When a Zn atom (bonded to 4 O; 3.60 Å from the defect) at an O vacancy (charge 0; the missing O was bonded to 4 Zn; nearest metals Zn at 1.3 Å, Zn at 1.7 Å, Zn at 1.8 Å, Zn at 2.9 Å and Zn at 3.5 Å) in Ga-Zn-O in the amorphous phase (Ga:Zn at. ratio 1:5) is calculated with HSE06 on r2SCAN geometries (remark: such values missed their lab check; a learned potential made the glass), the ⁶⁷Zn quadrupolar coupling constant C_Q is 14.8 MHz.

When a Zn atom (bonded to 4 O and 1 H; to 4 O without the defect; 1.68 Å from the defect) at interstitial H (charge -1; as H on metal; nearest metals Zn at 1.6 Å, Zn at 1.7 Å, Zn at 2.8 Å, Zn at 3.1 Å and Zn at 3.2 Å) in In-Zn-O in the amorphous phase (In:Zn at. ratio 1:3) is calculated with LAK on r2SCAN geometries (remark: such values missed their lab check; a learned potential made the glass; usually not the lowest form at this charge; includes a lasting rearrangement of the glass), the ⁶⁷Zn quadrupolar coupling constant C_Q is 18.2 MHz.

When a Zn atom (bonded to 4 O; 3.36 Å from the defect) at an O vacancy holding one H (charge +1; as H on metal; the missing O was bonded to 1 Ga and 2 Zn; nearest metals Ga at 1.7 Å, Zn at 2.0 Å, Zn at 2.1 Å, Ga at 3.0 Å and Zn at 3.4 Å) in Ga-Zn-O in the amorphous phase (Ga:Zn at. ratio 1:2) is calculated with LAK on r2SCAN geometries (remark: such values missed their lab check; a learned potential made the glass), the ⁶⁷Zn quadrupolar coupling constant C_Q is 14.2 MHz.

We ran HSE06 on r2SCAN geometries on a Zn atom (bonded to 4 O; 3.75 Å from the defect) at an O vacancy (charge +2; the missing O was bonded to 4 Zn; nearest metals Zn at 1.9 Å, Zn at 1.9 Å, Zn at 2.1 Å, Zn at 2.3 Å and Zn at 3.4 Å) in In-Zn-O in the amorphous phase (In:Zn at. ratio 1:5) (remark: such values missed their lab check; a learned potential made the glass; includes a lasting rearrangement of the glass) and found that its ⁶⁷Zn quadrupolar coupling constant C_Q is 11.2 MHz.

We ran DFT (r2SCAN) on a Zn atom (bonded to 4 O at 1.93 to 2.11 Å) in Ga-Zn-O in the amorphous phase (Ga:Zn at. ratio 1:1) (quenched sample no. 7, free of defects) (remark: such values missed their lab check; a learned potential made the glass) and found that its ⁶⁷Zn quadrupolar coupling constant C_Q is 38.8 MHz and its electric-field-gradient (EFG) asymmetry η is 0.29.

When a Zn atom (bonded to 3 O; 3.82 Å from the defect) at an O vacancy (charge +2; the missing O was bonded to 1 In, 1 Ga and 2 Zn; nearest metals Ga at 2.2 Å, Zn at 2.2 Å, Zn at 2.3 Å, In at 2.5 Å and Zn at 2.9 Å) in amorphous In-Ga-Zn-O (In:Ga:Zn = 1:3:6) is calculated with HSE06 on r2SCAN geometries (remark: such values missed their lab check; a learned potential made the glass), the ⁶⁷Zn quadrupolar coupling constant C_Q is 59.4 MHz.

When a Zn atom (bonded to 4 O; 3.88 Å from the defect) at interstitial H (charge -1; as H on metal; nearest metals In at 1.8 Å, Zn at 1.9 Å, Zn at 2.1 Å, In at 2.9 Å and In at 2.9 Å) in In-Zn-O in the amorphous phase (In:Zn at. ratio 1:2) is calculated with DFT (r2SCAN) (remark: such values missed their lab check; a learned potential made the glass; usually not the lowest form at this charge), the ⁶⁷Zn quadrupolar coupling constant C_Q is 22.1 MHz and the electric-field-gradient (EFG) asymmetry η is 0.36.